Crystal & Space group & Case & Theory & Specific surface energy [J/m^2] \\
\hline
Li3ZnSn & R3m & (11-20) surface, 6.8 Å film & SevenNet-0 (machine-learned potential) & 0.55 \\
SrHf$_{5}$ (110) surface & #10 & film thickness 5.6 Å & GGA-PBEsol & 0.98 \\
Sr$_{3}$Fe$_{2}$O$_{5}$ (010) surface & #71 & film thickness 3.8 Å & SevenNet-0 (machine-learned potential) & 0.85 \\
lithium niobite (LiNbO$_{2}$) & - & (11-20) facet, film thickness 5.7 Å & r²SCAN & 2.36 \\